Computed values

open-framework Si (Si24) in Cmcm, Ag substituting for Si (site 1 of 3), 2.78% Ag by TPSS (remark: doubtful) -> total spin magnetic moment of the cell 1 Bohr magnetons
MoSrN3 in P1, #1, tantalum on the molybdenum site (TaMo) (site 1 of 2), 1 in 6 by AM05 -> total spin magnetic moment of the cell 1 Bohr magnetons, maximum atom-resolved spin moment 0.311 Bohr magnetons
Mo3S3Se2Te in P3m1, #156, neutral vacant molybdenum site (VMo) (next to 6 S), 36-atom cell by BEEF-vdW (remark: doubtful: the moment doesn't fit the electron count, so bands are partly filled on this k-mesh) -> total spin magnetic moment of the cell 1.701 Bohr magnetons, maximum atom-resolved spin moment 0.295 Bohr magnetons
Hg3AsS4Br in P6_3mc, #186, thallium on the mercury site (TlHg), 1 in 12 by r²SCAN (remark: doubtful) -> total spin magnetic moment of the cell 0.333 Bohr magnetons, maximum atom-resolved spin moment 0.077 Bohr magnetons
Rh9Fe2Mn in P4/mmm, #123, neutral vacant iron site (VFe), 48-atom cell by GGA-PBEsol (remark: not the ground state; doubtful) -> total spin magnetic moment of the cell 29.9 Bohr magnetons
Sn3Zr2S5Se5 in P3m1, #156, bromine on the selenium site (BrSe) (site 5 of 5), 1 in 15 by r²SCAN+D3(BJ)-ATM (remark: doubtful: the moment doesn't fit the electron count, so bands are partly filled on this k-mesh) -> total spin magnetic moment of the cell 0.510 Bohr magnetons, maximum atom-resolved spin moment 0.093 Bohr magnetons
orthorhombic perovskite ScYO3, gold on the scandium site (AuSc), 1 in 8 by r²SCAN+D3(BJ) -> total spin magnetic moment of the cell 2 Bohr magnetons, maximum atom-resolved spin moment 0.907 Bohr magnetons
CuRbCl3 in I4/mmm, #139, neutral vacant chlorine site (VCl) (6-fold site), 40-atom cell by GGA-PBEsol -> total spin magnetic moment of the cell 1.004 Bohr magnetons, maximum atom-resolved spin moment 0.311 Bohr magnetons